WNb2C3 (space group P-3m1), -1% biaxial strain in the (0001) plane
functional: DFT (PBE)
unit-cell parameter a: 3.114 Å
c-axis length: 7.761 Å
mass density: 10.34 g/cm^3
avg. NN distance r_NN: 2.203 Å
minimum distance from W to its nearest neighbors: 2.187 Å
largest W–ligand distance in the first coordination shell: 2.187 Å

CsCdClI2 (space group Pmmm), +1% biaxial strain in the (010) plane
functional: DFT-LDA
average electron effective mass: 0.24 m0